First-principles data

Task: estimate the DFT (PBEsol) result for Ti₃MoIr₂(100) (Cmmm) (8.7 Å thin film).
Answer: work function 4.66 eV

Task: estimate the DFT (PBEsol) result for a two-dimensional structure of RuTlOCl₄.
Answer: work function 6.48 eV

Task: estimate the r2SCAN meta-GGA result for WTi₂VC₄(11-20) (R3m) (4.5 Å thin film).
Answer: work function 4.22 eV

Task: estimate the HSE06 hybrid DFT result for Nb₆PtGa(100) (I4/mmm) (7.1 Å thin film).
Answer: work function 4.58 eV

Task: estimate the DFT (PBEsol) result for the (110) surface of Co2PdNi2 (I4/mmm) (5.4 Å film).
Answer: work function 4.93 eV

Q: What does HSE06 hybrid DFT give for a two-dimensional structure of Ge₂Te₃ (remark: doubtful)?
A: The work function is 5.26 eV.

Task: estimate the MS0 result for IrGe(110) (Pnma) (9.0 Å thin film).
Answer: work function 4.74 eV

Task: estimate the BEEF-vdW result for HfTaMn₂(110) (P4/mmm) (4.3 Å thin film).
Answer: work function 4.34 eV

Q: What does DFT (PBEsol) give for CaAlF₆(001) (Fm-3m) (8.1 Å thin film)?
A: The work function is 9.48 eV.

Task: estimate the HSE06 hybrid DFT result for La₂AuGe(110) (Fm-3m) (5.3 Å thin film).
Answer: work function 2.86 eV

Q: What does DFT-LDA give for TiCo(001) (Cmcm) (4.0 Å thin film)?
A: The work function is 4.12 eV.

Task: estimate the r2SCAN meta-GGA result for LaNi₂BiSb(100) (P4/nmm) (4.5 Å thin film).
Answer: work function 3.99 eV